First-principles data

(0 1 0) Cu3GeO4 surface [Pmn21, no. 31], d_slab = 10.9 Å; PBEsol; surface energy per unit area: 0.3 J/m2
Fe3Al2Si3 [P-1, no. 2], Hg_Al center (15-fold site), 1/8 substitution; r2SCAN; unit cell dimension a: 4.576 Å; unit-cell edge length b: 6.299 Å; lattice parameter c: 7.486 Å; average bond length at the dopant site (15 nearest neighbors): 2.830 Å; ΔV_atom/V_atom: 1.907 %